optB88-vdW//r2SCAN+rVV10 predicts that H2 adsorbed on a full inhibitor layer of diethyl sulfide (bound by Et2S → C2H5S* + C2H5*; 2.2 per nm²) on bare (100) face of TiN (simulation cell cross-section 1.78 nm²) (remark: r2SCAN+rVV10 missed its lab check on layers' densities and losses) has a molecular adsorption energy, E(surface + molecule) − E(surface) − E(molecule) of -0.09 eV.